Calculations on Sb8S9 [#166] (uniaxially strained by -2.4% along [1-100], zero transverse strain) with rev-vdW-DF2 yield a strain energy Es of 4.487 meV per atom and a uniaxial stress σ (positive in tension) of -2.391 GPa.